Computed values

BaCaW2O8 (space group #82), (001)-plane biaxial strain: -1.5%, cell clamped out of plane
functional: PBEsol
E_strained − E_unstrained: 4.212 meV/atom
average in-plane stress (tensile positive): -2.912 GPa

ZrHf2NbN4 (space group #65), [010] axis strained uniaxially by +1.2%
functional: MACE-MPA-0 (machine-learned potential)
E_strained − E_unstrained: 2.185 meV/atom
applied uniaxial stress (σ > 0 for tension): 4.936 GPa

h-TiAl2, [010] axis strained uniaxially by -1%
functional: EAM (force field)
E_strained − E_unstrained: 0.580 meV/atom
applied uniaxial stress (σ > 0 for tension): -1.115 GPa

TaNb5N6 (space group #25), (100) plane strained biaxially by +0.5%
functional: PET-OMat-S (machine-learned potential)
E_strained − E_unstrained: 1.212 meV/atom
average in-plane stress (tensile positive): 3.522 GPa

Fe5Co3B4 (space group #8), (010) plane strained biaxially by -1.6%
functional: MACE-MPA-0 (machine-learned potential)
E_strained − E_unstrained: 6.988 meV/atom
average in-plane stress (tensile positive): -8.080 GPa

beta-iron monoboride, (100) plane strained biaxially by -2.4%
functional: PBE
remark: doubtful
E_strained − E_unstrained: 13.04 meV/atom

SnGa4Se7 (space group Pc), +1% uniaxial strain along [001], other dimensions held
functional: PET-OMAD-S (machine-learned potential)
E_strained − E_unstrained: 0.443 meV/atom
applied uniaxial stress (σ > 0 for tension): 0.537 GPa

Y3C2Br (space group #164), (0001) plane strained biaxially by +1.5%
functional: LDA
E_strained − E_unstrained: 5.821 meV/atom
average in-plane stress (tensile positive): 3.340 GPa

NbP (niobium monophosphide) (space group #109), [110] axis strained uniaxially by -1%
functional: PBEsol
E_strained − E_unstrained: 1.951 meV/atom
applied uniaxial stress (σ > 0 for tension): -3.825 GPa

Sn2GeSi3N8 (space group #6), (001) plane strained biaxially by -3%
functional: MACE-MPA-0 (machine-learned potential)
E_strained − E_unstrained: 15.46 meV/atom
average in-plane stress (tensile positive): -6.589 GPa

Pb3S2Se (space group #164), [11-20] axis strained uniaxially by -0.75%
functional: MACE-MPA-0 (machine-learned potential)
E_strained − E_unstrained: 0.242 meV/atom
applied uniaxial stress (σ > 0 for tension): -0.364 GPa

CoPd (space group #12), (100) plane strained biaxially by +1%
functional: MEAM (force field)
E_strained − E_unstrained: 4.062 meV/atom
average in-plane stress (tensile positive): 4.881 GPa

Li7SbO6 (space group #146), +1.2% shear deformation between [1-100] and [11-20]
functional: PET-OMAD-S+D3(BJ) (machine-learned potential)
E_strained − E_unstrained: 0.245 meV/atom
tangential stress: 0.683 GPa

Hf2ZrTiO8 (space group C222), +4.5% biaxial strain in the (001) plane, other dimensions held
functional: PET-OMat-S+D3(BJ) (machine-learned potential)
E_strained − E_unstrained: 59.91 meV/atom
average in-plane stress (tensile positive): 14.59 GPa

W2PtNi (space group #47), (001) plane strained biaxially by +1%
functional: EAM (force field)
E_strained − E_unstrained: 2.355 meV/atom
average in-plane stress (tensile positive): 2.440 GPa

In4AlSb5 (space group #44), +2.25% shear deformation between [100] and [001]
functional: PBEsol
E_strained − E_unstrained: 1.432 meV/atom
tangential stress: 0.623 GPa

CdHgSeTe (space group #156), [0001] axis strained uniaxially by -0.5%
functional: PET-OMAD-S (machine-learned potential)
E_strained − E_unstrained: 0.150 meV/atom
applied uniaxial stress (σ > 0 for tension): -0.292 GPa

MgZnO2 (space group #65), (001)-plane biaxial strain: +1.6%, cell clamped out of plane
functional: vdW-DF-cx+U
E_strained − E_unstrained: 3.973 meV/atom
average in-plane stress (tensile positive): 3.570 GPa

ZnSnAl4O8 (space group C2/m), -0.75% biaxial strain in the (001) plane
functional: PBEsol
E_strained − E_unstrained: 1.160 meV/atom
average in-plane stress (tensile positive): -2.131 GPa

Ga6P5As (space group #115), [100] axis strained by +1%, remaining dimensions unchanged
functional: GFN1-xTB (tight binding)
E_strained − E_unstrained: 0.857 meV/atom
applied uniaxial stress (σ > 0 for tension): 1.196 GPa

Hf4Zr3Sn (space group #25), [010] axis strained uniaxially by -0.5%
functional: MACE-MPA-0 (machine-learned potential)
E_strained − E_unstrained: 0.231 meV/atom
applied uniaxial stress (σ > 0 for tension): -0.653 GPa

TiNb3CN3 (space group P4/mmm), -1% biaxial strain in the (001) plane
functional: r2SCAN
remark: doubtful
E_strained − E_unstrained: 4.559 meV/atom

NaTiSi2O6 pyroxene (space group #15), [100] axis strained uniaxially by +0.75%
functional: MACE-MPA-0 (machine-learned potential)
E_strained − E_unstrained: 0.259 meV/atom
applied uniaxial stress (σ > 0 for tension): 1.007 GPa

Ba4SbNbS8 (space group C2/m), +1.2% uniaxial strain along [010]
functional: SevenNet-l3i5 (machine-learned potential)
E_strained − E_unstrained: 0.666 meV/atom
applied uniaxial stress (σ > 0 for tension): 0.611 GPa

hexagonal WSi2 (space group P6222), -4.5% biaxial strain in the (0001) plane
functional: PBEsol
E_strained − E_unstrained: 88.63 meV/atom
average in-plane stress (tensile positive): -26.31 GPa

Hf4SSe6Te (space group #156), [1-100] axis strained uniaxially by +1.5%
functional: PBE+D3(BJ)
E_strained − E_unstrained: 1.646 meV/atom
applied uniaxial stress (σ > 0 for tension): 1.476 GPa

Sn4SiGe5 (space group #44), [010] axis strained uniaxially by +3%
functional: MACE-MPA-0 (machine-learned potential)
E_strained − E_unstrained: 4.127 meV/atom
applied uniaxial stress (σ > 0 for tension): 1.561 GPa

Ga3AlP4 (space group #38), (001)-plane biaxial strain: +2%, cell clamped out of plane
functional: GFN1-xTB (tight binding)
E_strained − E_unstrained: 8.215 meV/atom
average in-plane stress (tensile positive): 2.839 GPa

Fe5Co6Pt2Ni (space group P4mm), +3% uniaxial strain along [110], other dimensions held
functional: EAM (force field)
E_strained − E_unstrained: 10.47 meV/atom
applied uniaxial stress (σ > 0 for tension): 9.307 GPa

InN (space group F-43m), -2.4% biaxial strain in the (001) plane
functional: rSCAN
E_strained − E_unstrained: 8.425 meV/atom
average in-plane stress (tensile positive): -3.700 GPa

27R-SiC (space group R3m), +1.5% uniaxial strain along [1-100], other dimensions held
functional: PET-OMAD-S (machine-learned potential)
E_strained − E_unstrained: 3.308 meV/atom
applied uniaxial stress (σ > 0 for tension): 6.831 GPa

3R-molybdenum(IV) selenide (space group #160), (0001) plane strained biaxially by +2%
functional: PET-OMat-S+D3(BJ) (machine-learned potential)
E_strained − E_unstrained: 9.877 meV/atom
average in-plane stress (tensile positive): 4.003 GPa